{"compound": "O₆Sn₂Zr", "space_group": "P3̄1m", "method": "DFT-PBEsol", "formation enthalpy [eV atom⁻¹]": -2.27}
{"compound": "GaNbF6", "space_group": "Fm-3m", "method": "DFT-r2SCAN", "formation enthalpy [eV atom⁻¹]": -2.94}
{"compound": "HfNb2N", "space_group": "P4/nmm", "method": "r2SCAN+D3(BJ)", "formation enthalpy [eV atom⁻¹]": -0.93}
{"compound": "AsCuIn₂S₂", "space_group": "I4̄m2", "method": "DFT-PBEsol", "formation enthalpy [eV atom⁻¹]": -0.38}
{"compound": "CaNbO₃", "space_group": "I4/mcm", "method": "AM05", "remark": "doubtful: it includes the strain energy of another functional's geometry", "formation enthalpy [eV atom⁻¹]": -2.96}
{"compound": "Hg3NBr3", "space_group": "Pm", "method": "AM05", "formation enthalpy [eV atom⁻¹]": -0.21}
{"compound": "AlAsGa₂S₃", "space_group": "Cm", "method": "MS2", "formation enthalpy [eV atom⁻¹]": -0.74}
{"compound": "CsNa₂S₄Ta", "space_group": "I4̄2m", "method": "rSCAN", "formation enthalpy [eV atom⁻¹]": -1.41}
{"compound": "Sr2YNbO6", "space_group": "C2/m", "method": "vdW-DF-cx", "remark": "doubtful: it includes the strain energy of another functional's geometry", "formation enthalpy [eV atom⁻¹]": -3.42}
{"compound": "ordered AlP₀.₈Sb₀.₂", "space_group": "I4̄m2", "method": "PET-OMat-S (machine-learned potential)", "formation enthalpy [eV atom⁻¹]": -0.49}
{"compound": "AgGaSe₄Si", "space_group": "I4̄", "method": "DFT-PBEsol", "formation enthalpy [eV atom⁻¹]": -0.42}
{"compound": "AuBiO₂", "space_group": "C2/m", "method": "DFT-PBEsol", "formation enthalpy [eV atom⁻¹]": -0.73}
{"compound": "SnTe₄Tl₂Zn₂", "space_group": "C2/m", "method": "PET-OMAD-S (machine-learned potential)", "formation enthalpy [eV atom⁻¹]": -0.29}
{"compound": "AgBi₃O₆", "space_group": "P2/m", "method": "SevenNet-l3i5 (machine-learned potential)", "formation enthalpy [eV atom⁻¹]": -0.90}
{"compound": "TaNb2CN2", "space_group": "Amm2", "method": "RPA@r2SCAN", "formation enthalpy [eV atom⁻¹]": -0.94}
{"compound": "ZnZr₅", "space_group": "P6̄2m", "method": "r2SCAN+SOC", "formation enthalpy [eV atom⁻¹]": -0.02}
{"compound": "Bi₂Ga₄GeSe", "space_group": "I4̄2m", "method": "DFT-r2SCAN", "formation enthalpy [eV atom⁻¹]": -0.14}
{"compound": "SrFI", "space_group": "P4/nmm", "method": "DFT-PBEsol", "formation enthalpy [eV atom⁻¹]": -2.98}
{"compound": "Ga₃In₃SSe₂Te₃", "space_group": "P1", "method": "DFT-r2SCAN", "remark": "doubtful: it includes the strain energy of another functional's geometry", "formation enthalpy [eV atom⁻¹]": -0.50}
{"compound": "LaBrI2", "space_group": "P21/m", "method": "DFT-HSE06", "remark": "doubtful: it includes the strain energy of another functional's geometry", "formation enthalpy [eV atom⁻¹]": -1.99}
{"compound": "Al₂Ga₂NbZr", "space_group": "Imm2", "method": "PET-MAD-S 1.6 (machine-learned potential)", "formation enthalpy [eV atom⁻¹]": -0.46}
{"compound": "Br₂ClIn", "space_group": "Cm", "method": "MS0", "remark": "doubtful: it includes the strain energy of another functional's geometry", "formation enthalpy [eV atom⁻¹]": -1.04}
{"compound": "AlAuSe₂", "space_group": "Pccm", "method": "vdW-DF3-opt1", "formation enthalpy [eV atom⁻¹]": -0.53}
{"compound": "Hg3STe2", "space_group": "Cc", "method": "DFT-PBEsol", "formation enthalpy [eV atom⁻¹]": -0.15}